DFT results

| crystal | system | theory | remark | ΔE_TS relative to the clean surface (gas-phase reference for both) [eV] |
|---|---|---|---|---|
| formation of 2 OH_ads from H2O2_ads on the Ir(111) surface initially covered with 1.9 × 10¹⁴ Cp per cm² | simulation cell of 1.61 nm² in the surface plane | r2SCAN+rVV10//rev-vdW-DF2 | the same calculation in rev-vdW-DF2 missed its lab check on clean surfaces' barriers; the layer has a lower arrangement that the search missed; the clean surface's cell may differ in width | -0.02 |
| reaction Ru(Me-amd)2(CO)2* → Ru(Me-amd)2(CO)* + CO* on Ru(0001) precovered with 15.7 Zn per nm² | 1.59 nm² cell, Me-amd: N,N'-dimethylacetamidinate | RPBE//rev-vdW-DF2 | the clean surface was searched harder than the layer; it binds differently on the clean surface | 3.43 |